monoclinic CaY<sub>2</sub>Se<sub>4</sub> (No. 10) by r2SCAN meta-GGA -> r2SCAN electronic dielectric constant 5.86